First-principles data

Task: estimate the r²SCAN result for the (010) surface of Ge2STe (Cm) (6.0 Å film).
Answer: electron affinity χ 4.22 eV

Task: estimate the PBE result for the Li2HCl (11-20) surface (R-3m) (8.3 Å slab).
Answer: calculated direct gap Eg,dir 3.640 eV